We ran r2SCAN on Sc2Co3Ir3B4 [Cmmm] (remark: doubtful: the cell and its end members may not have kept one structure) and found that its ΔH_mix relative to ScIr3B2 (P6/mmm) and ScCo3B2 (P6/mmm) is 3.518 meV/atom.